Computed values

compound & space group & method & unscreened free-electron (Drude) plasma energy [eV] & smallest principal value of unscreened ħω_p [eV] & lowest plasmon energy [eV] & plasmonic FOM (−Re ε/Im ε) at 633 nm & solar absorptance of an opaque sample [%] & visible light transmittance of a 10 nm film [%] \\
\hline
Ca3Mg & P6_3/mmc & r²SCAN & 3.37 & 3.05 & 8.99 & 2.1 & 25 & 61 \\